compound  theory  ΔHr at 298 K [eV]
reaction Ir(CH2CHCH2)3(g) → Ir(s) + CH2CCH2(g) + 3 C2H2(g) + 5/2 H2(g)  CCSD(T) with measured sublimation enthalpies  6.76